DFT results

According to DFT-HSE06, rhombohedral Ba3InCmS6 in R-3c, #167 has a theoretical E_g (direct) of 3.48 eV and a bandgap calculated with spin–orbit coupling (SOC) of 3.33 eV.